Simulation summary

Zr6FeGa2 intermetallic (P-62m, #189), germanium incorporated on the gallium sublattice (Ge_Ga), 1 in 6
functional: DFT-r2SCAN
substitution energy E_sub: -0.65 eV

TiAu3Zn2 intermetallic (P4/mmm, #123), copper incorporated on the zinc sublattice (Cu_Zn), 1 in 8
functional: PET-OMat-S (machine-learned potential)
substitution energy E_sub: 0.30 eV

Ca2AgGa3Ge4 (calcium silver gallium germanide) (C222, #21), lithium incorporated on the gallium sublattice (Li_Ga) (4-fold site), 1 in 9
functional: DFT-HSE06
substitution energy E_sub: -1.23 eV

YPd6Sb4 (P-6m2), Bi substituting for Sb (6-fold site), 1 in 12
functional: DFT-r2SCAN
substitution energy E_sub: 0.62 eV

SrAl4O7 (C2/c), Au substituting for Al (site 1 of 2), 1 in 8
functional: DFT-r2SCAN
substitution energy E_sub: 9.59 eV

AsP, lead incorporated on the arsenic sublattice (Pb_As) in a sheet, 1 in 16
functional: DFT-r2SCAN
substitution energy E_sub: 1.17 eV

Ca3Ag2Al9 intermetallic (C2/m, #12), germanium incorporated on the aluminum sublattice (Ge_Al) (8-fold site), 1 in 18
functional: PET-MAD-S 1.6 (machine-learned potential)
substitution energy E_sub: 0.03 eV

CdZn3STe3 (Pm, #6), iodine incorporated on the tellurium sublattice (I_Te) (site 3 of 6), 1 in 12
functional: BEEF-vdW
remark: doubtful: it includes the strain energy of another functional's geometry
substitution energy E_sub: 0.67 eV

HfTi4C2N3 (R3m, #160), phosphorus incorporated on the carbon sublattice (P_C) (next to 6 Ti), 1 in 8
functional: DFT-PBEsol
substitution energy E_sub: 1.41 eV

Ag4CdGe2S7 (Cc, #9), chlorine incorporated on the sulfur sublattice (Cl_S) (site 6 of 7), 1 in 14
functional: DFT-r2SCAN
substitution energy E_sub: 0.16 eV

Y2NbIr3 intermetallic (P6_3/mmc, #194), tantalum incorporated on the yttrium sublattice (Ta_Y), 1 in 12
functional: DFT-PBEsol
substitution energy E_sub: 1.71 eV

CoAgCu5 intermetallic (P1, #1), iron incorporated on the copper sublattice (Fe_Cu) (next to 1 Ag, 1 Co and 10 Cu), 1 in 20
functional: DFT-HSE06
remark: doubtful: it includes the strain energy of another functional's geometry
substitution energy E_sub: 0.48 eV